DFT results

| crystal | space group | system | theory | calculated band gap [eV] | experiment |
|---|---|---|---|---|---|
| V-phase Sc₂AlSi₂(100) slab | - | 9.8 Å thin film | TM | 0.00 | - |
| Co₄Ni₅(100) slab | I4/mmm | 14.7 Å thin film | DFT-PBEsol | 0.00 | - |
| Sc₄Ga₂O | - | (100) film, ~8 Å thick, indexed on the ordered crystal's axes, outermost Sc replaced by Lu | DFT-HSE06 | 0.00 | - |
| NiZnAs | P4/nmm | (001) surface, 16.6 Å film | DFT-PBEsol | 0.00 | - |
| Zr₃ZnO(110) slab | Cmcm | 9.7 Å thin film | DFT (LDA) | 0.00 | - |
| ordered Hf₀.₂₅Ti₀.₇₅As₀.₅P₀.₅(112̄0) slab | P3m1 | 8.9 Å thin film | r2SCAN+rVV10+SOC | 0.00 | - |
| gadolinium cuprate (Gd₂CuO₄) | I4/mmm | (100) surface, 7.7 Å thin film | HSEsol | 0.00 | bulk Gd2CuO4 (I4/mmm): optical gap 1.36 eV |
| Mg₂Si₃O₈(110) slab | C2/m | 14.2 Å thin film | DFT-PBEsol | 4.27 | - |
| Ba2Au5Ga | - | (100) film, about 10 Å thick (on the ordered crystal's own axes), with Ag for the outermost Au | DFT-HSE06 | 0.00 | - |
| ordered In₀.₅Al₀.₅P₀.₅As₀.₅(010) slab | Pmm2 | 10.2 Å thin film | DFT-HSE06 | 1.42 | - |
| ordered Ir₃Sn₀.₅Ge₀.₅ | I4̄2m | - | r2SCAN-L | 0.00 | - |
| LaNi₂Ga | P6₃/mmc | - | DFT-HSE06 | 0.00 | - |